Computed values

- Eu2Os12As7 (space group P-6): PBE+U magnetic moment 0.64 μB/atom
- TaCr5N6 (space group Cm), spins ferromagnetic: DFT-PBE magnetic moment 0.12 μB/atom
- VRh2Sn (space group I4/mmm), +0.5% biaxial strain in the (001) plane: SCAN magnetic moment 0.45 μB/atom
- AgMoO$_{3}$ (space group Pm-3m), at the lattice parameters of AgNbO$_{3}$: DFT-r2SCAN magnetic moment 0.07 μB/atom
- Fe$_{8}$PtNi$_{3}$ (space group P-3m1), under uniaxial strain of +1.5% in the [0001] direction: DFT-PBEsol magnetic moment 1.91 μB/atom
- SrNi$_{2}$Ta$_{2}$O$_{9}$ (space group Cmc2$_{1}$): PBE+U magnetic moment 0.14 μB/atom
- Cr13In6Ga7 (space group R-3m): DFT-PBE magnetic moment 0.06 μB/atom
- TaNb$_{3}$CrN$_{5}$ (space group R3m), pressure: 4 GPa: DFT-PBEsol magnetic moment 0.18 μB/atom